Simulation summary

Compound; Theory; Remark; Result
NaCl-type HoS(100)/triclinic HfZrO4(101) [baddeleyite (-101)] junction; r2SCAN+rVV10; this method failed a lab check: work of separation; work of interfacial separation 1.06 J m⁻²
Au(111)/Y2Si2O7(111); r2SCAN+rVV10; this method failed a lab check: a work of adhesion's change between two substrates; "work of separation (WoS) 0.680 J m⁻²; work of adhesion (capped at twice the metal surface energy) 0.678 J m⁻²; contact angle (CA) 117 °"